Calculated properties

LiMgSn (F-43m) (elements: Mg and Sn) was studied in r2SCAN, where its ΔE for the lowest-energy Mg↔Sn site swap equals 0.42 eV.